{"compound": "Ba6IrP2Br3", "space_group": "C2/m", "method": "r²SCAN+rVV10", "RMS atomic displacement (P, a axis, 298 K) [Å]": 0.106, "rms displacement of P along the b axis at 298 K [Å]": 0.106, "root mean square atomic displacement (P, ∥ c, 298 K) [Å]": 0.124, "RMS atomic displacement (Br, a axis, 298 K) [Å]": 0.147, "rms displacement of Br along the b axis at 298 K [Å]": 0.146, "root mean square atomic displacement (Br, ∥ c, 298 K) [Å]": 0.127}
{"compound": "10H-ZnS", "space_group": "P63mc", "method": "r2SCAN meta-GGA", "root mean square atomic displacement (Zn, ∥ c, 298 K) [Å]": 0.103, "√⟨u_⊥c²⟩ of Zn at 298 K [Å]": 0.102, "root mean square atomic displacement (S, ∥ c, 298 K) [Å]": 0.090, "√⟨u_⊥c²⟩ of S at 298 K [Å]": 0.090}
{"compound": "PrMn2Si2", "space_group": "I4/mmm", "method": "r2SCAN meta-GGA", "root mean square atomic displacement (Pr, ∥ c, 298 K) [Å]": 0.075, "√⟨u_⊥c²⟩ of Pr at 298 K [Å]": 0.070, "root mean square atomic displacement (Mn, ∥ c, 298 K) [Å]": 0.076, "√⟨u_⊥c²⟩ of Mn at 298 K [Å]": 0.080, "root mean square atomic displacement (Si, ∥ c, 298 K) [Å]": 0.079, "√⟨u_⊥c²⟩ of Si at 298 K [Å]": 0.076}
{"compound": "orthorhombic CaBiGaB₂O₇", "space_group": "Cmm2, No. 35", "method": "r2SCAN meta-GGA", "RMS atomic displacement (O, a axis, 298 K) [Å]": 0.088, "rms displacement of O along the b axis at 298 K [Å]": 0.080, "root mean square atomic displacement (O, ∥ c, 298 K) [Å]": 0.075}
{"compound": "SrSnS2", "space_group": "P21/c", "method": "r²SCAN+rVV10", "RMS atomic displacement (Sr, a axis, 298 K) [Å]": 0.127, "rms displacement of Sr along the b axis at 298 K [Å]": 0.105, "root mean square atomic displacement (Sr, ∥ c, 298 K) [Å]": 0.101, "RMS atomic displacement (Sn, a axis, 298 K) [Å]": 0.105, "rms displacement of Sn along the b axis at 298 K [Å]": 0.119, "root mean square atomic displacement (Sn, ∥ c, 298 K) [Å]": 0.117}
{"compound": "Sr2GdNbO6", "space_group": "P21/c", "method": "r2SCAN meta-GGA", "RMS atomic displacement (Sr, a axis, 298 K) [Å]": 0.088, "rms displacement of Sr along the b axis at 298 K [Å]": 0.089, "root mean square atomic displacement (Sr, ∥ c, 298 K) [Å]": 0.090, "RMS atomic displacement (Gd, a axis, 298 K) [Å]": 0.066, "rms displacement of Gd along the b axis at 298 K [Å]": 0.065, "root mean square atomic displacement (Gd, ∥ c, 298 K) [Å]": 0.068}
{"compound": "rhombohedral CoNi₄", "space_group": "R-3m, No. 166", "method": "r2SCAN meta-GGA", "root mean square atomic displacement (Co, ∥ c, 298 K) [Å]": 0.065, "√⟨u_⊥c²⟩ of Co at 298 K [Å]": 0.068, "root mean square atomic displacement (Ni, ∥ c, 298 K) [Å]": 0.066, "√⟨u_⊥c²⟩ of Ni at 298 K [Å]": 0.066}
{"compound": "tetragonal YZnSn₂", "space_group": "P4/nmm, No. 129", "method": "r2SCAN meta-GGA", "root mean square atomic displacement (Y, ∥ c, 298 K) [Å]": 0.097, "√⟨u_⊥c²⟩ of Y at 298 K [Å]": 0.095, "root mean square atomic displacement (Zn, ∥ c, 298 K) [Å]": 0.157, "√⟨u_⊥c²⟩ of Zn at 298 K [Å]": 0.215, "root mean square atomic displacement (Sn, ∥ c, 298 K) [Å]": 0.241, "√⟨u_⊥c²⟩ of Sn at 298 K [Å]": 0.093}